Computed values

harmonic transition-state theory on RPBE//rev-vdW-DF2 run on the reaction Mo(N(CH3)2)3* → Mo(N(CH3)2)2* + N(CH3)2* on Mo(110) finished: log10 of the rate constant of the forward reaction in s⁻¹ at 200 °C = 7.8, log10 of the rate constant of the forward reaction in s⁻¹ at 300 °C = 8.7, log10 of the rate constant of the forward reaction in s⁻¹ at 400 °C = 9.3, log10(k_rev/s⁻¹) at 300 °C, per site at unit coverages = 3.0
harmonic transition-state theory on rev-vdW-DF2 run on surface reaction C5H5* + O* → cyclo[CCHCHCHCH]* + OH* over Ru(0001) (remark: this method missed its lab check on barriers) finished: common logarithm of the rate constant of the forward reaction in s⁻¹ per site, at 200 °C and unit coverages = -4.4, common logarithm of the rate constant of the forward reaction in s⁻¹ per site, at 300 °C and unit coverages = -1.4, common logarithm of the rate constant of the forward reaction in s⁻¹ per site, at 400 °C and unit coverages = 0.8, log10(k_rev/s⁻¹) at 300 °C, per site at unit coverages = 7.4
harmonic transition-state theory on rev-vdW-DF2 run on SiN(a) → N(a) + Si(a) on the NbSi2(10-12) surface terminated by Si (remark: this method missed its lab check on barriers) finished: log10 of the rate constant of the forward reaction in s⁻¹ at 200 °C = 1.3, log10 of the rate constant of the forward reaction in s⁻¹ at 300 °C = 3.3, log10 of the rate constant of the forward reaction in s⁻¹ at 400 °C = 4.7
harmonic transition-state theory on RPBE//rev-vdW-DF2 run on the reaction Rh(MeCp)(chd)* → Rh(MeCp)* + chd* on Rh(111), chd: 1,3-cyclohexadiene (remark: the saddle is mainly another motion than the bond's breaking; the reactant is unbound in this method, so this means little) finished: log10 of the rate constant of the forward reaction in s⁻¹ at 200 °C = 1.6, log10 of the rate constant of the forward reaction in s⁻¹ at 300 °C = 3.5, log10 of the rate constant of the forward reaction in s⁻¹ at 400 °C = 4.9
harmonic transition-state theory on optB88-vdW//rev-vdW-DF2 run on *NH2 → *NH + *H over Ir(111) (remark: the same calculation in rev-vdW-DF2 missed its lab check on barriers) finished: log10 of the rate constant of the forward reaction in s⁻¹ at 200 °C = 3.2, log10 of the rate constant of the forward reaction in s⁻¹ at 300 °C = 5.0, log10 of the rate constant of the forward reaction in s⁻¹ at 400 °C = 6.2, log10(k_rev/s⁻¹) at 300 °C, per site at unit coverages = 2.0
harmonic transition-state theory on optB88-vdW//rev-vdW-DF2 run on Ni(CH2CHCH2)2(a) → Ni(CH2CHCH2)(a) + CH2CHCH2(a) at the Si-terminated NiSi2(111) surface (remark: the same calculation in rev-vdW-DF2 missed its lab check on barriers) finished: log10 of the rate constant of the forward reaction in s⁻¹ at 200 °C = 11.5, log10 of the rate constant of the forward reaction in s⁻¹ at 300 °C = 11.8, log10 of the rate constant of the forward reaction in s⁻¹ at 400 °C = 12.0, log10(k_rev/s⁻¹) at 300 °C, per site at unit coverages = 8.6, log10 of the reaction probability per gas-surface collision at 300 °C = 0.0
harmonic transition-state theory on optB88-vdW//rev-vdW-DF2 run on the reaction CH3CH2OH* + Cl* → CH3CH2O* + HCl* on Cu(111) (remark: the same calculation in rev-vdW-DF2 missed its lab check on barriers; a lower minimum lies just before the saddle) finished: common logarithm of the rate constant of the forward reaction in s⁻¹ per site, at 200 °C and unit coverages = 2.7, common logarithm of the rate constant of the forward reaction in s⁻¹ per site, at 300 °C and unit coverages = 4.5, common logarithm of the rate constant of the forward reaction in s⁻¹ per site, at 400 °C and unit coverages = 5.7
harmonic transition-state theory on r2SCAN+rVV10//rev-vdW-DF2 run on the reaction CH3C(O)CHC(CH2)O* → CH2C(O)CHC(CH2)O* + H* on Ni(111) (remark: the same calculation in rev-vdW-DF2 missed its lab check on barriers) finished: log10 of the rate constant of the forward reaction in s⁻¹ at 200 °C = 5.8, log10 of the rate constant of the forward reaction in s⁻¹ at 300 °C = 7.0, log10 of the rate constant of the forward reaction in s⁻¹ at 400 °C = 7.9, log10(k_rev/s⁻¹) at 300 °C, per site at unit coverages = 6.7
harmonic transition-state theory on r2SCAN+rVV10//rev-vdW-DF2 run on OSiO* → SiO* + O* on the Al-terminated Al3Ti(110) surface (remark: the same calculation in rev-vdW-DF2 missed its lab check on barriers; the surface itself rearranges) finished: log10 of the rate constant of the forward reaction in s⁻¹ at 200 °C = 9.2, log10 of the rate constant of the forward reaction in s⁻¹ at 300 °C = 9.9, log10 of the rate constant of the forward reaction in s⁻¹ at 400 °C = 10.5
harmonic transition-state theory on RPBE//rev-vdW-DF2 run on reaction Al(N(CH3)2)2(Me-amd)* → Al(N(CH3)2)(Me-amd)* + N(CH3)2* on Al-terminated RuAl(100), Me-amd: N,N'-dimethylacetamidinate finished: log10 of the rate constant of the forward reaction in s⁻¹ at 200 °C = 5.5, log10 of the rate constant of the forward reaction in s⁻¹ at 300 °C = 7.0, log10 of the rate constant of the forward reaction in s⁻¹ at 400 °C = 8.0, log10(k_rev/s⁻¹) at 300 °C, per site at unit coverages = 8.9, log10 of the reaction probability per gas-surface collision at 300 °C = -12.1
harmonic transition-state theory on rev-vdW-DF2 run on the reaction cyclo[CH(SiI3)CHCHCHCH]* → (Cp)* + SiI3* on Si-terminated TiSi(210) (axes b < c < a) (remark: this method missed its lab check on barriers; close to its periodic image, so may depend on the cell's size) finished: log10 of the rate constant of the forward reaction in s⁻¹ at 200 °C = 6.6, log10 of the rate constant of the forward reaction in s⁻¹ at 300 °C = 7.6, log10 of the rate constant of the forward reaction in s⁻¹ at 400 °C = 8.2, log10 of the reaction probability per gas-surface collision at 300 °C = 0.0
harmonic transition-state theory on optB88-vdW//rev-vdW-DF2 run on AlH(CH3)2Cl(a) → AlH(CH3)Cl(a) + CH3(a), IrAl(110), Al/Ir termination (remark: the same calculation in rev-vdW-DF2 missed its lab check on barriers; a bond is so stretched that an adsorbate may be little more than its pieces; the barrier may be far too high, as the path may not begin at the reactant's lowest pose; no saddle, as the path falls straight to the products) finished: log10 of the rate constant of the forward reaction in s⁻¹ at 200 °C = 11.1, log10 of the rate constant of the forward reaction in s⁻¹ at 300 °C = 11.5, log10 of the rate constant of the forward reaction in s⁻¹ at 400 °C = 11.8, log10(k_rev/s⁻¹) at 300 °C, per site at unit coverages = 6.6
harmonic transition-state theory on rev-vdW-DF2 run on *CH3CH2C(O)CHCHCHCH → *CH3CH2C(O)CCHCHCH + *H over Co(0001) (remark: this method missed its lab check on barriers) finished: log10 of the rate constant of the forward reaction in s⁻¹ at 200 °C = 7.9, log10 of the rate constant of the forward reaction in s⁻¹ at 300 °C = 8.8, log10 of the rate constant of the forward reaction in s⁻¹ at 400 °C = 9.5, log10(k_rev/s⁻¹) at 300 °C, per site at unit coverages = 6.5
harmonic transition-state theory on rev-vdW-DF2 run on TiI3(ads) → TiI2(ads) + I(ads) on TiN(100) with mixed N/Ti termination (remark: this method missed its lab check on barriers; the saddle has no imaginary mode on a rigid slab) finished: log10 of the rate constant of the forward reaction in s⁻¹ at 200 °C = 6.1, log10 of the rate constant of the forward reaction in s⁻¹ at 300 °C = 7.3, log10 of the rate constant of the forward reaction in s⁻¹ at 400 °C = 8.0, log10(k_rev/s⁻¹) at 300 °C, per site at unit coverages = 10.9
harmonic transition-state theory on r2SCAN+rVV10//rev-vdW-DF2 run on loss of a C atom from CNH* to the Ni/Si-terminated NiSi(111) surface, leaving NH* + C* (remark: the same calculation in rev-vdW-DF2 missed its lab check on barriers) finished: log10 of the rate constant of the forward reaction in s⁻¹ at 200 °C = -1.8, log10 of the rate constant of the forward reaction in s⁻¹ at 300 °C = 0.8, log10 of the rate constant of the forward reaction in s⁻¹ at 400 °C = 2.6
harmonic transition-state theory on optB88-vdW//rev-vdW-DF2 run on reaction MoBr* → Mo* + Br* on Mo/N-terminated β-Mo2N(001) (remark: the same calculation in rev-vdW-DF2 missed its lab check on barriers) finished: log10 of the rate constant of the forward reaction in s⁻¹ at 200 °C = 8.8, log10 of the rate constant of the forward reaction in s⁻¹ at 300 °C = 9.5, log10 of the rate constant of the forward reaction in s⁻¹ at 400 °C = 9.9, log10(k_rev/s⁻¹) at 300 °C, per site at unit coverages = 10.7
harmonic transition-state theory on rev-vdW-DF2 run on Al(CH3CH(CH2)CH3)Cl* → Al(CH3CH(CH2)CH3)* + Cl* on Al-terminated Al3Ta(110) (remark: this method missed its lab check on barriers; no saddle was found on the path) finished: log10 of the rate constant of the forward reaction in s⁻¹ at 200 °C = 8.3, log10 of the rate constant of the forward reaction in s⁻¹ at 300 °C = 9.2, log10 of the rate constant of the forward reaction in s⁻¹ at 400 °C = 9.9
harmonic transition-state theory on optB88-vdW//rev-vdW-DF2 run on CH3CH(ads) → CH2CH(ads) + H(ads) on CoSi2(110) with mixed Co/Si termination (remark: the same calculation in rev-vdW-DF2 missed its lab check on barriers) finished: log10 of the rate constant of the forward reaction in s⁻¹ at 200 °C = 7.2, log10 of the rate constant of the forward reaction in s⁻¹ at 300 °C = 8.2, log10 of the rate constant of the forward reaction in s⁻¹ at 400 °C = 8.8, log10(k_rev/s⁻¹) at 300 °C, per site at unit coverages = 10.3
harmonic transition-state theory on optB88-vdW//rev-vdW-DF2 run on the reaction CCCC(C)O* → CCCCC* + O* on Al-terminated θ-CuAl2(001) (remark: the same calculation in rev-vdW-DF2 missed its lab check on barriers; the surface itself rearranges) finished: log10 of the rate constant of the forward reaction in s⁻¹ at 200 °C = 7.2, log10 of the rate constant of the forward reaction in s⁻¹ at 300 °C = 8.3, log10 of the rate constant of the forward reaction in s⁻¹ at 400 °C = 9.0, log10(k_rev/s⁻¹) at 300 °C, per site at unit coverages = -5.6
harmonic transition-state theory on r2SCAN+rVV10//rev-vdW-DF2 run on decomposition of adsorbed Ta(NH)F3 to adsorbed Ta(NH)F2 and adsorbed F on the nitrogen-terminated (10-11) face of ε-TaN (remark: the same calculation in rev-vdW-DF2 missed its lab check on barriers; an earlier saddle may be higher) finished: log10 of the rate constant of the forward reaction in s⁻¹ at 200 °C = 8.6, log10 of the rate constant of the forward reaction in s⁻¹ at 300 °C = 9.5, log10 of the rate constant of the forward reaction in s⁻¹ at 400 °C = 10.0, log10(k_rev/s⁻¹) at 300 °C, per site at unit coverages = 4.5
harmonic transition-state theory on rev-vdW-DF2 run on CHNH(ads) → CNH(ads) + H(ads) on CoSi(100) with mixed Co/Si termination (remark: this method missed its lab check on barriers) finished: log10 of the rate constant of the forward reaction in s⁻¹ at 200 °C = 6.1, log10 of the rate constant of the forward reaction in s⁻¹ at 300 °C = 7.6, log10 of the rate constant of the forward reaction in s⁻¹ at 400 °C = 8.7, log10(k_rev/s⁻¹) at 300 °C, per site at unit coverages = 6.8
harmonic transition-state theory on rev-vdW-DF2 run on carbon-depositing step CNH* → NH* + C* on the (110) face of tungsten (remark: this method missed its lab check on barriers) finished: log10 of the rate constant of the forward reaction in s⁻¹ at 200 °C = 3.6, log10 of the rate constant of the forward reaction in s⁻¹ at 300 °C = 5.3, log10 of the rate constant of the forward reaction in s⁻¹ at 400 °C = 6.4, log10(k_rev/s⁻¹) at 300 °C, per site at unit coverages = -5.8
harmonic transition-state theory on r2SCAN+rVV10//rev-vdW-DF2 run on the reaction SiBr2Cl2* → SiBr2Cl* + Cl* on Si-terminated C54-TiSi2(111) (remark: the same calculation in rev-vdW-DF2 missed its lab check on barriers) finished: log10 of the rate constant of the forward reaction in s⁻¹ at 200 °C = 5.7, log10 of the rate constant of the forward reaction in s⁻¹ at 300 °C = 6.9, log10 of the rate constant of the forward reaction in s⁻¹ at 400 °C = 7.7, log10(k_rev/s⁻¹) at 300 °C, per site at unit coverages = 0.3, log10 of the reaction probability per gas-surface collision at 300 °C = -6.5
harmonic transition-state theory on rev-vdW-DF2 run on *CHNH2 → *NH2 + *CH on the Si-terminated (112) facet of tetragonal-phase WSi2 (remark: this method missed its lab check on barriers; the surface itself rearranges) finished: log10 of the rate constant of the forward reaction in s⁻¹ at 200 °C = 6.5, log10 of the rate constant of the forward reaction in s⁻¹ at 300 °C = 7.6, log10 of the rate constant of the forward reaction in s⁻¹ at 400 °C = 8.4, log10(k_rev/s⁻¹) at 300 °C, per site at unit coverages = -6.0